Calculated properties

Ti-doped In2O3 (Ia-3, 9.5×10²⁰ cm⁻³, 3.12% of In sites substituted), periodic array of neutral dopants, site beside 6 O, at the undoped r2SCAN lattice, site symmetry 2, no spin-orbit coupling by LAK on r²SCAN geometries (remark: the same calculation in HSE06 missed its lab check; another form is close in energy, and other methods may prefer it) -> calculated dopant-induced band-gap change ΔEg between host-derived band edges 0.073 eV
Si in Fd-3m, interstitial nitrogen atom at a 90° Shockley partial dislocation, Burgers vector 1/6⟨112⟩, line along ⟨110⟩, glide plane (111), core structure: glide set, with the single-period reconstruction, one defect per 15.4 Å of line by DFT-r2SCAN -> shortest interatomic distance to N at the core in charge state 0 1.76 Å, Löwdin charge on N at the dislocation core in charge state 0 -0.92 e, distance r from the core center, most stable site, charge state 0 0.6 Å, ΔV/V (Voronoi) of its most favorable site in the clean core (q = 0) -0.4 %
wurtzite Al0.75Sc0.25N(0001) sandwiched between short-circuited Ti-terminated TiB2(0001) electrodes, 8 cation planes thick, ordered alloy with zigzag chains of the rarer cation, AlB2-type TiB2 strained to fit the film, abrupt single-domain model by RPBE on r²SCAN+rVV10 geometries (remark: the same calculation in HSE06 missed its lab check; the electrode is strained by up to 6.8%) -> electron Schottky barrier height with polarization pointing away from the interface 1.08 eV, φBn at the interface where P points from the film into the electrode 1.49 eV, p-type Schottky barrier with polarisation pointing away from the interface 2.72 eV, hole Schottky barrier height with polarization pointing toward the interface 2.32 eV
F_i in a melt-quenched a-InGaZnO4 model, dT/dt = -3 K/ps during the quench, at a site where it rests at charge -1 as a fluoride ion, with F bonded to In at 2.17 Å, In at 2.23 Å, Zn at 2.47 Å, Fermi level at the conduction band minimum, against ½F2 by HSE06 (relaxed in HSE06) (remark: a learned potential made the glass; not checked against measurements; one site in one model) -> formation energy at charge -1 -2.95 eV
anatase TiO2 with 2 La for Ti and 2 interstitial Li in 8 formula units, lowest arrangement found, stress-free, space group P-1, the ideal anatase cell's axes a ≤ b, single domain at 0 K and fixed strain by DFT (LDA) (remark: the same calculation in r2SCAN+rVV10 missed its lab check; the anatase cell is partly reconstructed) -> large-signal permittivity along a over ±1 MV/cm 53.2, field-induced polarization along a at 1 MV/cm 4.62 μC/cm2, ESD at 1 MV/cm along a 2.31 J/cm³
In0.5Ga0.5P(001)-2×2:H, reaction AsH3(g) + H* → AsH2* + H2(g) (exchange with a surface group; the molecule's H atom bonds to the surface group's H atom, and the rest of the molecule stays on the surface) at a surface P atom, one H on each dimer, 1.28 nm² cell by transition-state theory on rev-vdW-DF2//r²SCAN+rVV10 (remark: not checked against measurements; one random arrangement of the alloy) -> log rate (base 10, s⁻¹ per free site) with the gas at 1 Torr as the initial state, at 400 °C -4.8, log rate (base 10, s⁻¹ per free site) with the gas at 1 Torr as the initial state, at 550 °C -3.4, log rate (base 10, s⁻¹ per free site) with the gas at 1 Torr as the initial state, at 700 °C -2.4, log10 of the rate coefficient in s⁻¹ for crossing the barrier out of the adsorbed state at 400 °C 3.0, log10 of the rate coefficient in s⁻¹ for crossing the barrier out of the adsorbed state at 550 °C 4.5, log10 of the rate coefficient in s⁻¹ for crossing the barrier out of the adsorbed state at 700 °C 5.6
GaAs in F-43m, Ga on As's site at the Ga core of the 90° Shockley partial, Burgers vector 1/6⟨112⟩, line along ⟨110⟩, glide plane (111), core structure: glide set, with the double-period reconstruction, one defect per 16.0 Å of line by DFT-r2SCAN -> distance between gallium and its closest atom in the bulk, charge -1 2.38 Å, Löwdin charge of Ga in the bulk, charge state -1 -0.25 e, Hirshfeld μ(Ga), bulk site, charge state -1 0.20 Bohr magnetons
CH2CH2OH on Cl-precovered Rh(111) (6.0 Cl/nm²), 1.01 nm² cell by rev-vdW-DF2 -> adsorbate net charge from Bader charge analysis -0.03 e, ΔΦ_ads -0.24 eV, highest unscaled harmonic adsorbate frequency ω_max 3120 1/cm
hcp Ru(0001) / 4 atomic planes of hcp Ti(0001) / hcp Ru(0001) junction, listed from the bottom up, matched at 16:13:16 surface cells, strained by up to 1.5%, each crystal's close-packed rows turned from the last one's by 14° then 14° by RPBE (remark: the same calculation in r2SCAN missed its lab check; an idealized interface) -> Ti/upper Ru interface work of adhesion 4.34 J/m^2
Cu cluster with 5 atoms on Al(111), lowest flat-lying form by r²SCAN+rVV10 -> minimum Cu-Cu interatomic distance in the cluster 2.45 Å, shortest interatomic distance to Al in the surface 2.38 Å, ms of the cluster (Hirshfeld, net) 0.0 Bohr magnetons, adhesion energy of the cluster to the support, without cluster relaxation energy (positive = attractive) 9.21 eV
AlHMe2 adsorbed on bare cubic TaN(100), distorted, coverage 0.65 per nm², intact by r²SCAN+rVV10 (remark: the thin slab distorts; the surface is metastable, as it has a lower form) -> deformation energy of the surface 0.44 eV, molecular deformation energy on adsorption 0.89 eV, interaction energy between the distorted adsorbate and distorted surface -4.25 eV, non-local dispersion part of the adsorption energy -0.36 eV
reaction MoO2(acac)* → MoO(acac)* + O* on Mo(321), acac: acetylacetonate by rev-vdW-DF2 (remark: this method missed its lab check) -> ETS − EIS, with the adsorbed reactant as initial state 0.28 eV